{"compound": "Ti3Nb2N5", "space_group": "R-3m", "system": "at 3 GPa", "method": "LDA", "volume change [%]": -0.890}
{"compound": "NiCoFe3", "space_group": "R3m", "system": "under 1.5 GPa pressure", "method": "GGA-PBEsol", "volume change [%]": -1.038}
{"compound": "ordered In0.2Al0.8Sb", "space_group": "R3m", "system": "under 2 GPa pressure", "method": "r²SCAN", "volume change [%]": -3.414}
{"compound": "ordered Ga0.6Al0.4Sb", "space_group": "R3m", "system": "under 1.5 GPa pressure", "method": "GGA-PBE", "volume change [%]": -2.965}
{"compound": "ordered Mg3Sb1.5As0.5", "space_group": "R-3m", "system": "under 3 GPa pressure", "method": "r²SCAN", "volume change [%]": -5.632}
{"compound": "GeSi3C6", "space_group": "R3m", "system": "at 1 GPa", "method": "rev-vdW-DF2", "volume change [%]": -0.881}
{"compound": "Sn4C9Si3", "space_group": "P3m1", "system": "under 8 GPa pressure", "method": "rVV10", "volume change [%]": -7.670}
{"compound": "TiWSeTe3", "space_group": "P3m1", "system": "under 1 GPa pressure", "method": "rev-vdW-DF2", "volume change [%]": -3.402}
{"compound": "Sn3Sb4", "space_group": "P63/m", "system": "at 1.5 GPa", "method": "GGA-PBEsol", "remark": "doubtful: the cell's symmetry or starting geometry may have kept it from a lower structure", "volume change [%]": -2.510}
{"compound": "TiMnO3", "space_group": "R3c", "system": "under 8 GPa pressure", "method": "r²SCAN", "volume change [%]": -3.973}
{"compound": "GeSb2S4", "space_group": "I-4m2", "system": "at 2 GPa", "method": "GGA-PBE", "volume change [%]": -3.181}
{"compound": "CrRuCN", "space_group": "P63mc", "system": "under 2.5 GPa pressure", "method": "r²SCAN", "volume change [%]": -0.881}